First-principles data

formula & system & theory & remark & ΔE$_{diss}$(0 K) [eV] \\
\hline
gas-phase dissociation SnMe(NH2)2⁺ → SnMe(NH2) + NH2⁺ & - & ωB97M-V//ωB97X-D3(BJ) & not checked against measurements & 6.43 \\
gas-phase dissociation SbPhCl2⁻ → SbPhCl + Cl⁻ & - & ωB97M-V//ωB97X-D3(BJ) & not checked against measurements & 1.50 \\
gas-phase dissociation BBr3(SMe2)⁻ (in loosely held pieces) → BBr3⁻ + Me2S & - & ωB97M-V//ωB97X-D3(BJ) & not checked against measurements & 0.99 \\
gas-phase fragmentation of the MoCl$_2$(NH$_2$)⁻ anion to Cl⁻ and neutral MoCl(NH$_2$) & - & ωB97M-V//ωB97X-D3(BJ) & not checked against measurements & 2.19 \\
gas-phase release of a singly charged hydrogen cation from CF$_3$CH$_2$CHF$_2$⁺ to form CHF$_2$CHCF$_3$ & parent molecule: 1,1,1,3,3-pentafluoropropane & ωB97M-V//ωB97X-D3(BJ) & not checked against measurements; the ion is at best metastable & 5.92 \\
gas-phase dissociation Ir(OAc)2⁻ → Ir(OAc)⁻ (rearranged) + OAc & - & ωB97M-V//ωB97X-D3(BJ) & not checked against measurements; a ground state's spin is unsure & 4.53 \\
gas-phase dissociation CHF2OCH3⁺ → CHF2 + OCH3⁺ (rearranged) & parent molecule: difluoromethyl methyl ether & ωB97M-V//ωB97X-D3(BJ) & not checked against measurements & 0.50 \\
the gas-phase dissociation SiFCl2Br⁺ → SiFCl2 + Br⁺ & - & ωB97M-V//ωB97X-D3(BJ) & not checked against measurements & 4.74 \\
gas-phase dissociation GaMe(NMe2)2⁺ → GaMe(NMe2) + NMe2⁺ & - & ωB97M-V//ωB97X-D3(BJ) & not checked against measurements; a ground state's spin is unsure; the ion is taken intact, though it has a lower isomer & 4.73 \\
gas-phase dissociation Fe(allyl)2⁺ (rearranged) → Fe(allyl) + allyl⁺ & - & ωB97M-V//ωB97X-D3(BJ) & not checked against measurements; a ground state's spin is unsure & 4.99 \\
gas-phase dissociation SnHEt⁻ → SnEt⁻ + H & - & ωB97M-V//ωB97X-D3(BJ) & not checked against measurements & 2.69 \\
gas-phase dissociation ZrCpCl3⁺ → ZrCpCl2 + Cl⁺ & - & ωB97M-V//ωB97X-D3(BJ) & not checked against measurements & 8.37 \\
gas-phase dissociation RuCpEt⁻ → RuCp⁻ + C2H5 & - & ωB97M-V//ωB97X-D3(BJ) & not checked against measurements; a ground state's spin is unsure & 2.99 \\
the gas-phase dissociation SnCl3(NEt2)⁺ → SnCl2(NEt2) + Cl⁺ & - & ωB97M-V//ωB97X-D3(BJ) & not checked against measurements; the ion is at best metastable & 8.19 \\
Cl atom loss from gas-phase InOCl⁻ to give InO⁻ & - & ωB97M-V//ωB97X-D3(BJ) & not checked against measurements & 3.12 \\
the gas-phase dissociation C(OH)2⁺ → C(OH) + OH⁺ & - & ωB97M-V//ωB97X-D3(BJ) & not checked against measurements & 8.64 \\
the gas-phase dissociation BCl2(NEt2)⁺ → BCl(NEt2)⁺ + Cl & - & ωB97M-V//ωB97X-D3(BJ) & not checked against measurements & 2.36 \\
gas-phase dissociation Al2Me6⁺ → AlMe3⁺ + AlMe3 & - & ωB97M-V//ωB97X-D3(BJ) & not checked against measurements & 1.31 \\
F⁺ elimination from RuF₂Cl₂⁺ in vacuum to yield RuFCl₂ & - & ωB97M-V//ωB97X-D3(BJ) & not checked against measurements & 10.19 \\
F atom loss from gas-phase CH$_2$F⁻ to give CH$_2$⁻ & - & ωB97M-V//ωB97X-D3(BJ) & not checked against measurements & 4.73 \\
the gas-phase dissociation SnCl(NMe2)⁺ → SnCl + NMe2⁺ & - & ωB97M-V//ωB97X-D3(BJ) & not checked against measurements; a structure keeps a stray imaginary mode; a ground state's spin is unsure; the ion is taken intact, though it has a lower isomer & 3.69 \\
gas-phase dissociation Rh(C5Me5)(CO)⁺ → Rh(C5Me5) + CO⁺ & - & ωB97M-V//ωB97X-D3(BJ) & not checked against measurements & 10.14 \\
gas-phase dissociation FeCpH(CO)2⁺ → FeCpH(CO) + CO⁺ & - & ωB97M-V//ωB97X-D3(BJ) & not checked against measurements; the double hybrid and the other functionals disagree & 8.31 \\
gas-phase fragmentation of the BiCl$_2$⁻ anion to Cl⁻ and neutral BiCl & - & ωB97M-V//ωB97X-D3(BJ) & not checked against measurements & 1.55 \\